Calculated properties

formula, symmetry, system, method, result, expt.
ordered BaZr₀.₅Ti₀.₅O₃, Fm3̄m, -, DFT (PBE), a 8.261 Å, -
GeSi₂N₄, Cc, "substitutional chromium on the germanium site (CrGe), 1/4 substitution", DFT (PBEsol), a 6.529 Å; cell parameter along the b axis 9.351 Å; lattice parameter c 5.682 Å; average bond length at the dopant site (4 nearest neighbors) 1.832 Å; relative change in volume per atom 0.162 %, -
cadmium zinc sulfide CdZn₅S₆, P3m1, "substitutional chlorine on the sulfur site (ClS) (site 1 of 6), 1/18 substitution", DFT (PBEsol), a 3.854 Å; lattice parameter c 19.13 Å; average bond length at the dopant site (4 nearest neighbors) 2.596 Å; relative change in volume per atom 2.033 %, -
tungsten germanide WGe₂, I4/mmm, -, DFT (PBE), a 3.341 Å; lattice parameter c 8.288 Å; ρ 11.81 g/cm3; mean nearest-neighbour (NN) spacing 2.704 Å; shortest interatomic contact 2.695 Å, "a = 3.32, c = 8.192 Å (β, MoSi2 type, synthesised at high pressure), density 12.1 g/cm³ (MoSi2 type, X-ray density, Ge-rich limit of homogeneity range, X-ray powder diffraction)"
Zr2NbN3, P-3m1, "O substituting for N (next to 6 Zr), 1 in 12", DFT (PBEsol), a 3.180 Å; lattice parameter c 7.769 Å; average bond length at the dopant site (6 nearest neighbors) 2.328 Å; relative change in volume per atom 0.067 %, -
LaGeSi, I4̄m2, -, DFT (PBE), a 4.288 Å; lattice parameter c 15.07 Å; ρ 5.742 g/cm3; mean nearest-neighbour (NN) spacing 2.714 Å; shortest interatomic contact 2.371 Å, -
BiTeI, P6₃mc, "substitutional sulfur on the iodine site (SI), 1/8 substitution", r2SCAN+D3(BJ), a 4.329 Å; lattice parameter c 13.98 Å; average bond length at the dopant site (3 nearest neighbors) 2.781 Å; relative change in volume per atom -2.139 %, -
Mg3P2, Ia-3, "As substituting for P (site 2 of 2), 1 in 16", DFT (PBE), a 12.08 Å; average bond length at the dopant site (6 nearest neighbors) 2.651 Å; relative change in volume per atom 0.618 %, -